crystal, space group, case, method, remark, result
Co1 Mn1 Zn2, #139, pressurized to 9 GPa, DFT (PBEsol), doubtful, magnetocrystalline anisotropy K per atom (K > 0 for an easy axis) 0.092 meV per atom
MnFe4Co2Pd, I4/mmm, -, rVV10, doubtful, magnetocrystalline anisotropy K per atom (K > 0 for an easy axis) 0.022 meV per atom; uniaxial magnetocrystalline anisotropy constant K_u (positive for easy axis) 0.288 MJ/m³